Calculated properties

- CuAgSbO3 (space group Pc), at 5 GPa: HSE06 (remark: doubtful) directionally averaged hole effective mass (harmonic mean) 2.854 m₀
- silicon tetrachloride (space group I4̄3m, cubic), at 0.5 gigapascals: LDA directionally averaged hole effective mass (harmonic mean) 1.519 m₀
- Mo₂HfS₈ (space group P3̄m1, trigonal): PBEsol (remark: doubtful) directionally averaged hole effective mass (harmonic mean) 0.794 m₀
- C₁₃H₁₀N₄Te₅ (space group C2, monoclinic), (010) in-plane biaxial strain of -0.75%: r2SCAN+D4+SOC directionally averaged hole effective mass (harmonic mean) 1.357 m₀
- Sc3BiO7 (space group Cmcm): r2SCAN directionally averaged hole effective mass (harmonic mean) 1.389 m₀
- zinc oxide (space group P3m1, trigonal), (0001) in-plane biaxial strain of +1.2%: TASK directionally averaged hole effective mass (harmonic mean) 0.777 m₀ [lab value: unstrained ZnO (wurtzite, P63mc): hole mass = 0.59 m_e (single value)]
- SnInO₃ (space group P3̄1m, trigonal): r2SCAN directionally averaged hole effective mass (harmonic mean) 0.833 m₀, Hill shear modulus 31.21 GPa, E_VRH 84.04 GPa, second-order elastic constant C11 172.7 GPa, second-order elastic constant C12 71.43 GPa
- C₇H₈N₄S (space group P2₁, monoclinic), at 2 gigapascals: GLLB-SC directionally averaged hole effective mass (harmonic mean) 2.341 m₀
- molybdenum trisulfide (space group Pnma, orthorhombic), (001) in-plane biaxial strain of +2.4%: r2SCAN+rVV10 directionally averaged hole effective mass (harmonic mean) 1.146 m₀, total energy per atom referenced to zero strain 4.912 meV atom⁻¹, mean in-plane stress (negative in compression) 1.441 GPa
- BeAg2SiTe3S (space group P1): PBEsol directionally averaged hole effective mass (harmonic mean) 0.231 m₀, Hill shear modulus 20.56 GPa, E_VRH 55.12 GPa, polycrystalline Poisson's ratio ν (Hill average) 0.340, isotropic aggregate VP 3.898 km s⁻¹
- PNO₂F₆ (space group C2/m, monoclinic): r2SCAN+D3(BJ) (remark: doubtful) directionally averaged hole effective mass (harmonic mean) 8.954 m₀
- C₈O₄S₂ (space group Pnnm, orthorhombic): r2SCAN+D4 directionally averaged hole effective mass (harmonic mean) 1.394 m₀
- Al₂B₄As₃PSb₂ (space group Cm, monoclinic), uniaxial [010] strain of -3%: r2SCAN directionally averaged hole effective mass (harmonic mean) 0.263 m₀, total energy per atom referenced to zero strain 9.999 meV atom⁻¹, axial stress under uniaxial loading (tensile positive) -6.112 GPa
- HfSn2S6, sheet, +4.8% biaxial strain in its plane: PBEsol (remark: doubtful) directionally averaged hole effective mass (harmonic mean) 1.446 m₀
- ZrHfGe₂O₈ (space group C2/m, monoclinic): r2SCAN directionally averaged hole effective mass (harmonic mean) 1.684 m₀, Hill shear modulus 120.2 GPa, E_VRH 308.1 GPa, polycrystalline Poisson's ratio ν (Hill average) 0.282, isotropic aggregate VP 7.618 km s⁻¹
- pentaerythritol (C₅H₁₂O₄), at 2 gigapascals: r2SCAN+D3(BJ) directionally averaged hole effective mass (harmonic mean) 2.400 m₀